DFT results

| Compound | Symmetry | System | Functional | Result |
|---|---|---|---|---|
| CuGePS | No. 160 | Ga-for-Ge substitution, 1 in 13 | HSE06 | density of states within about 0.4 eV of the Fermi level 0.132 states/eV per atom |
| BaPd6Si4 | No. 187 | - | HSE06 | density of states within about 0.4 eV of the Fermi level 0.325 states/eV per atom |
| Ca2Pd3AuSi4 | No. 115 | - | HSE06 | density of states within about 0.4 eV of the Fermi level 0.378 states/eV per atom |
| Nb3Au2 | I4/mmm | Pt substituting for Nb (next to 2 Au and 12 Nb), 1 in 15 | r2SCAN | density of states within about 0.4 eV of the Fermi level 0.691 states/eV per atom |
| HfCrCo | Amm2 | Fe substituting for Co (next to 2 Co, 4 Cr and 6 Hf), 1 in 12 | vdW-DF-C09 | density of states within about 0.4 eV of the Fermi level 1.110 states/eV per atom |
| MnCoPd3Ni3 | No. 99 | Zn-for-Ni substitution (next to 2 Co, 2 Mn, 6 Ni and 2 Pd), 1 in 12 | LDA | density of states within about 0.4 eV of the Fermi level 1.226 states/eV per atom; spin polarisation near the Fermi level -45.43 %; net spin moment of the cell 31.17 μB; largest spin moment on one atom 3.373 μB |
| TiMoSeTe3 | No. 12 | - | rVV10 | density of states within about 0.4 eV of the Fermi level 0.713 states/eV per atom |
| Pd13In3 | No. 38 | Cd-for-In substitution (next to 1 In and 11 Pd), 1 in 6 | PBEsol | density of states within about 0.4 eV of the Fermi level 0.881 states/eV per atom |
| MoPt2Ag | P4/mmm | neutral Pt-on-Mo antisite, 32-atom cell | r2SCAN | density of states within about 0.4 eV of the Fermi level 0.568 states/eV per atom |
| Ti4TaNb3C8 | No. 12 | neutral Nb-on-Ti antisite (site 2 of 2), 48-atom cell | HSE06 | density of states within about 0.4 eV of the Fermi level 0.255 states/eV per atom |
| Mo2C | No. 162 | - | r2SCAN | density of states within about 0.4 eV of the Fermi level 0.620 states/eV per atom |
| CoRu3Ni3 | No. 44 | - | HISS | density of states within about 0.4 eV of the Fermi level 0.344 states/eV per atom; spin polarisation near the Fermi level -15.36 %; largest spin moment on one atom 2.314 μB |
| YGa | No. 63 | - | PBEsol | density of states within about 0.4 eV of the Fermi level 0.827 states/eV per atom |
| LiCo6Ge6 | No. 162 | Al-for-Ge substitution (site 3 of 3), 1 in 18 | r2SCAN | density of states within about 0.4 eV of the Fermi level 0.739 states/eV per atom |
| ordered Zr0.75Ti0.25As | No. 156 | - | mBEEF | density of states within about 0.4 eV of the Fermi level 0.401 states/eV per atom |
| Sc8P3S4 | No. 12 | Se-for-P substitution (site 2 of 2), 1 in 6 | AM05 | density of states within about 0.4 eV of the Fermi level 0.441 states/eV per atom |
| Ta3Nb4C3N4 | P3m1 | O substituting for N (site 2 of 4), 25% O | SCAN | density of states within about 0.4 eV of the Fermi level 0.352 states/eV per atom |
| ordered Sn0.5Ge0.1875Si0.3125 | No. 6 | Ga-for-Sn substitution (site 2 of 8), 1 in 16 | r2SCAN+SOC | density of states within about 0.4 eV of the Fermi level 0.112 states/eV per atom |
| FeB4 | Pnnm | Cu substituting for Fe, 1 in 8 | HSE06 | density of states within about 0.4 eV of the Fermi level 0.162 states/eV per atom |
| CrCuAl2 | No. 123 | Mn-for-Cr substitution, 1 in 8 | PBEsol | density of states within about 0.4 eV of the Fermi level 0.546 states/eV per atom; spin polarisation near the Fermi level 7.57 %; largest spin moment on one atom 2.063 μB |
| Ti3B4 | No. 12 | Cd-for-Ti substitution (7-fold site), 1 in 15 | PBEsol | density of states within about 0.4 eV of the Fermi level 0.375 states/eV per atom |
| Sr3TiAl2O9 | No. 164 | neutral Sr vacancy (site 1 of 2), 45-atom cell | optB88-vdW | density of states within about 0.4 eV of the Fermi level 0.680 states/eV per atom |
| Rh2PtNi | No. 123 | Pd-for-Ni substitution, 1 in 8 | r2SCAN | density of states within about 0.4 eV of the Fermi level 1.155 states/eV per atom; spin polarisation near the Fermi level -31.36 %; net spin moment of the cell 17.64 μB; largest spin moment on one atom 1.053 μB |
| LiNi2Si | No. 225 | Ga-for-Si substitution, 1 in 8 | PBEsol | density of states within about 0.4 eV of the Fermi level 0.543 states/eV per atom |